{"compound": "dimerized Ge(100)-(2×1) with one terminal Ge-H bond per dimer atom", "system": "etch step (*Ge)2(*GeH)Ge(OH) + H2O(g) + NH3(g) → (*Ge)2Ge(OH)2 + *GeH2 + NH3(g) (H2O breaking the Ge-Ge dimer bond, with NH3 as the proton's relay), lateral cell size: 1.28 nm²", "method": "r2SCAN+rVV10", "remark": "other bonds change too", "length of the new Ge-O bond in the product [Å]": 1.80, "length of the new Ge-H bond in the product [Å]": 1.53}